DFT results

Formula  Case  Theory  Remark  ΔEf(min) + ΔEm(long-range) for charge state +1 [eV]
H_i in amorphous InGaZnO4 with a low mass density of 4.75 g/cm³  model 8 (168 atoms/cell), Fermi level at EC, reservoir ½H2  HISS  a learned potential made the glass; the activation energy is too high, to judge by measurements  0.83